BaSr2SnC [P4/mmm] was studied in WC, where its D(E) averaged from about 0.2 eV below to about 0.2 eV above EF equals 1.058 states/eV per atom.
Within HSE06, Sn2GePb5 [Cmm2, #35] (+3% biaxial strain parallel to (001), zero out-of-plane strain) is found to have a D(E) averaged from about 0.2 eV below to about 0.2 eV above EF of 0.171 states/eV per atom, an elastic strain energy of 15.17 meV atom⁻¹ and a ⟨σ∥⟩ (tension positive) of 2.016 GPa.
In5P2As3 [I-4m2] was studied in GFN1-xTB (tight binding), where its elastic stiffness constant C44 equals 22.62 GPa, its ν (Hill average) equals 0.361, its empirically estimated Vickers hardness equals 2.702 GPa, its longitudinal wave velocity of the polycrystalline aggregate equals 3.976 km s⁻¹, its shear sound speed (polycrystalline) equals 1.854 km s⁻¹ and its elastic-constant Debye temperature TD equals 206.0 K.
Within optPBE-vdW, the Ag-Zn compound AgZn4 [C2/m, #12] is found to have a D(E) averaged from about 0.2 eV below to about 0.2 eV above EF of 0.287 states/eV per atom.